Computed values

[PBEsol] ordered NaMgSb0.5As0.5 in Pccm, superlattice with a 2 + 2 repeat: mean distance from Sb to its 9 nearest neighbours = 3.107 Å